First-principles data

Crystal	Space group	Case	Theory	CIELAB chroma	Flat-surface solar absorptance [%]	Visible light transmittance of a film 10 nm thick [%]	Width of the photon-energy interval showing hyperbolic behaviour [eV]	Reflectivity difference ΔR between polarisations at λ = 633 nm [points]
Hf4In3C2Cl2	P-3m1, no. 164	wavelength: 633, thickness: 10	r2SCAN+rVV10	7	40	18	0.15	5